| formula | symmetry | theory | remark | result |
|---|---|---|---|---|
| trigonal Cs10Fe2O3Se5 | P-3m1, no. 164 | r2SCAN+rVV10 | - | ρ 4.12 g/cm3; formation energy with respect to competing phases 17 meV per atom; cohesion energy 3.41 eV atom⁻¹ |
| cubic InPO3 | P-43m, no. 215 | GGA-PBE | - | formation energy from the elements -1.7 eV atom⁻¹ |
| orthorhombic Fr2NiCl4 | Cmcm, no. 63 | r2SCAN+U | - | ρ 4.62 g/cm3 |
| LuPd2Ge | Pnma | r2SCAN meta-GGA | - | ρ 10.86 g/cm3; formation energy with respect to competing phases -7 meV per atom; cohesion energy 5.01 eV atom⁻¹; DOS at E_F 0.28 per eV per atom |
| SrCu2PdO4 | P4/mmm | r2SCAN meta-GGA | - | computed bandgap 0.0 eV |
| orthorhombic RhPtSi | Pnma, no. 62 | r2SCAN meta-GGA | - | net spin moment 0.0 Bohr magnetons per atom |
| Nd3Tl4 | R-3 | GGA-PBE | 4f moments left out | net spin moment 0.0 Bohr magnetons per atom |
| tetragonal KCaSb | P4/nmm, no. 129 | r2SCANh | - | computed bandgap 2.4 eV |
| orthorhombic Na2PdS2 | Immm, no. 71 | HSEsol | - | formation energy from the elements -1.0 eV atom⁻¹ |
| β-NaFeO2-type lithium indium selenide | - | r2SCAN meta-GGA | - | net spin moment 0.0 Bohr magnetons per atom |
| triclinic Cs3NiO2(O2)2 | P-1, no. 2 | r2SCAN+U | - | computed minimum vertical gap between the valence and conduction bands 0.60 eV |
| Pt2Cd7Zn | R-3m | r2SCAN meta-GGA | - | mean atomic volume 23 Å3/atom |